First-principles data

Task: estimate the ωB97M-V//ωB97X-D3(BJ) result for dissociative electron ionisation of an isolated WCl₅(NH₂) molecule giving neutral WCl₄(NH₂), Cl⁺ and 2 outgoing electrons (remark: not checked against measurements).
Answer: thermochemical threshold E_th(0 K) 14.68 eV

Task: estimate the DFT-PBEsol result for Cu grain boundary diffusion along the Σ9 (221)[11̄0] symmetric tilt boundary in fcc Al (remark: the same calculation in r2SCAN missed its lab check).
Answer: ΔE for moving the solute from its most stable bulk Al site to the segregation site (negative = downhill) -0.40 eV

Q: What does ωB97M-V//r2SCAN+rVV10 give for the reaction O-H* + HfCpCl3 → O-Hf(C5H5)Cl2* + HCl (HfCpCl3 = trichloro(cyclopentadienyl)hafnium) on amorphous WO₃ slab with a surface OH density of 4.1 per nm², modeling the native oxide on tungsten (1.46 nm² of surface per supercell) (remark: not checked against measurements; one patch of a glass that a learned potential made)?
A: The E(adsorbed products) − E(separated reactants) is -0.79 eV, the energy of the separated products relative to the separated reactants is -0.71 eV and the gaseous product desorption energy is 0.08 eV.

Q: What does HSE06-D3(BJ)//r2SCAN+rVV10 with a CCSD(T) cluster correction give for the etch step (*N)2(*NH)SiH + HF(g) → (*N)2SiHF···*NH2 (HF adding across the Si-N back bond (to *NH)) on NH₂/NH-terminated β-Si₃N₄(0001) (6.0 NH₂/nm², 6.0 NH/nm²) (simulation box with 1.50 nm² in-plane area) (remark: not checked against measurements)?
A: The pre-reaction adsorption energy (negative = favorable) is -0.68 eV and the energy change on forming the product from the separated reactants is 0.15 eV.

Q: What does ωB97M(2)//PBE0-D3(BJ) give for the gas-phase reaction AsH2 → AsH + H?
A: The BDE at 298 K is 291.0 kJ mol⁻¹.

Q: What does B2GP-PLYP-D3(BJ)//ωB97X-D3(BJ) give for the gas-phase dissociative electron attachment e⁻ + IF2 → IF + F⁻ (remark: not checked against measurements)?
A: The thermochemical threshold E_th(0 K) is -1.30 eV.

Q: What does r2SCAN+rVV10 with HSE06 band edges give for a Cuᵢ center in 2H-MoSe₂ (Δμ_i = 0 for all elements, relative to the elemental phases) (remark: a lower state may be missing; not checked against measurements)?
A: The defect formation energy at mid-gap is 1.15 eV and the thermodynamically stable charge state at E_F = E_VBM + E_g/2 is 1 e.

Q: What does DFT-HSE06 give for a nearest-neighbor Hᵢ–V_Al pair in α-Al₂O₃ (charge 0, spin 1, about C1 symmetry, nucleus: Al with 6 O at 1.83 to 1.96 Å, 1.87 Å from the atom with the most spin) (remark: the ground state is unsure)?
A: The ²⁷Al quadrupolar coupling constant is -2.04 MHz, the asymmetry parameter η is 0.28, the spin density integrated over the atom's Voronoi cell is -0.007 electrons, the spin-up minus spin-down s occupation in the atom's PAW sphere is -0.003 electrons, the integrated p spin density inside the atomic PAW sphere is -0.005 electrons and the d-projected spin magnetization within the atom's PAW sphere is -0.001 electrons.

Q: What does ωB97X-D3(BJ) give for gaseous Rh(SiH3)2Cl(CO)2?
A: The μ_tot is 3.46 D.

Task: estimate the rev-vdW-DF2 result for CCCH2CHO adsorbed on W(110) (remark: this method missed its lab check).
Answer: ΔE_f (vs. CH₄(g), H₂O(g), H₂(g)) 2.23 eV

Task: estimate the B2GP-PLYP-D3(BJ)//ωB97X-D3(BJ) result for the gas-phase ion-pair formation e⁻ + GaCl2(OSiMe3) → GaCl2⁻ + OSiMe3⁺ (rearranged) + e⁻ (remark: not checked against measurements).
Answer: thermochemical threshold E_th(0 K) 7.45 eV

Task: estimate the a collision-limit estimate on r2SCAN-D4//PBE0-D3(BJ) with Lindemann falloff result for the gas-phase reaction CH3C(O)NCH2 → CH3CO + CH2N (remark: not checked against measurements).
Answer: upper-limit log10 k (k in s⁻¹) at 300 °C with 100 Pa of N₂ as bath gas -7.7